Q: What does DFT-r2SCAN give for tetragonal BaLa2CoS5 (space group I4/mcm, tetragonal) (T = 300 K)?
A: The frequency below which heat is carried (50%) is 40 cm-1 and the frequency below which heat is carried (90%) is 133 cm-1.